- CsAgO (110) [I4/m] on MgTe2O5 (010) [Pbcn]: r²SCAN+rVV10 work of separation 0.61 J/m2, shortest interatomic distance across the interface 2.00 angstrom, interface dipole -2.65 eV
- Mo (110) bonded to spinel-type ZnAl2O4 (001): r²SCAN+rVV10 (remark: this method failed a lab check: a work of adhesion's change between two substrates) work of separation 1.24 J/m2, work of adhesion (limited to the metal's work of cohesion) 1.24 J/m2, θ_c 129 deg
- Cu (100) [Fm-3m] contact to GaAs (100) [F-43m]: r²SCAN+rVV10 with HSE06 band edges (remark: this method failed a lab check: a barrier's change between two metals on one substrate) n-type SBH 1.03 eV, p-type SBH 0.27 eV [experiment: Cu on GaAs: Schottky barrier for electrons 0.82 eV (298 K, vacuum-cleaved surface, photoresponse), Schottky barrier for holes 0.45 eV (single crystal, (100) face, p-type, I-V)]
- CuAu (101) bonded to wurtzite-type ZnO (11−20): r²SCAN+rVV10 (remark: this method failed a lab check: a work of adhesion's change between two substrates) work of separation 1.22 J/m2, work of adhesion (limited to the metal's work of cohesion) 1.22 J/m2, θ_c 98 deg
- Sb in place of Si at the interface of ZrSi2(010) on Si(001), 0.42×10¹⁴ per cm²: r²SCAN (remark: the contact is strongly strained; an idealized interface; this method failed its lab check) energy of segregation from the silicon interior to the interface -0.68 eV, interface segregation energy with respect to a bulk-like site in ZrSi2 0.31 eV
- BiTaO4 (010) [Pnna] on top of SnO2 (101) [P42/mnm]: r²SCAN+rVV10 with HSE06 band edges valence-band offset (BiTaO4 minus SnO2) 0.35 eV, conduction-band offset (BiTaO4 minus SnO2) 1.71 eV
- Fd-3m LaRh2(110) on F-43m NbRuSb(110): r²SCAN+rVV10 with HSE06 band edges (remark: this method failed a lab check: a barrier's change between two metals on one substrate) n-type SBH 0.48 eV, p-type SBH 0.51 eV
- AuCu3 on O-terminated diamond(001): r²SCAN with HSE06 band edges (remark: this method failed its lab check) n-type SBH 3.08 eV, p-type SBH 2.22 eV
- LaPd5/InP (001) metal-semiconductor junction: r²SCAN with HSE06 band edges (remark: this method failed its lab check) n-type SBH 0.26 eV, p-type SBH 1.08 eV
- amorphous HfO2 on InP: dielectric-dependent PBE0 (remark: a learned potential made the glass; this method failed its lab check) computed band gap of the dielectric 6.233 eV
- Mg in place of In at the interface of Au(001) on InP(001), 0.72×10¹⁴ per cm²: r²SCAN (remark: the reference site may not be converged; an idealized interface; this method failed its lab check on Si and Ge) interface segregation energy with respect to a bulk-like site in InP -0.56 eV
- Zr2Pd/AlN (000-1) metal-semiconductor junction: r²SCAN with HSE06 band edges (remark: this method failed its lab check) n-type SBH 0.65 eV, p-type SBH 4.96 eV